Within SevenNet-0 (machine-learned potential), Ti7Fe4Co2 (C2/m) is found to have a transverse speed of sound in a polycrystal of 2.185 km/s and an elastic Debye temperature of 309.5 K.
Within PET-MAD-S 1.6 (machine-learned potential), TaV2N3 (R32) is found to have a transverse speed of sound in a polycrystal of 5.049 km/s and an elastic Debye temperature of 785.0 K.